Calculated properties

Compound; Symmetry; Method; Compression modulus [GPa]
KTa₃S₆; P6̄2m; PBEsol; 43